First-principles data

crystal & space group & system & method & remark & result \\
\hline
Ti3Sc2RbN6 & No. 194 & - & r²SCAN & - & heat of formation -1.7 eV per atom \\
BaB4N5H & No. 14 & - & HSE & - & computed direct gap Eg^dir 3.86 eV \\
ZrSrN2 & No. 129 & neutral vacancy on the N sublattice (V(N)), N-rich chemical potentials & r²SCAN & - & formation energy 3.5 eV \\
Gd5Sr2As3Te4 & No. 139 & - & r²SCAN & - & computed electronic band gap 0.0 eV \\
Ga2Ge2O7 & P21/c & - & r2SCANh & - & magnetization M 0.0 μB per atom \\
ScHf2Ge4VSe12 & No. 5 & (110) surface & r2SCAN+rVV10 & perhaps lowered by a distortion & γ_surf 0.4 J/m^2 \\
NdPaO4 & R-3m & - & r²SCAN & - & modulus of rigidity (G) 87 GPa; E 228 GPa \\
Zr12Au4C9Bi6 & No. 1 & - & r²SCAN & - & calculated density 9.02 g/cc; signed distance to the hull of all other phases (positive above) 52 meV per atom; E_coh per atom 6.00 eV per atom; total DOS at the Fermi energy 0.24 per eV per atom \\
TiSeS & Pmn21 & - & r2SCAN+rVV10 & - & computed electronic band gap 0.0 eV \\
cubic dititanium carbide & - & - & r²SCAN & - & heat of formation -0.7 eV per atom \\
ScSbO2 & No. 166 & - & r²SCAN & - & calculated density 5.45 g/cc; signed distance to the hull of all other phases (positive above) 180 meV per atom; E_coh per atom 5.59 eV per atom; total DOS at the Fermi energy 0.11 per eV per atom \\
WNb7IrTi7La8O48 & No. 1 & - & r2SCANh & - & computed SOC-corrected band gap 1.77 eV; calculated density 5.95 g/cc; signed distance to the hull of all other phases (positive above) 12 meV per atom \\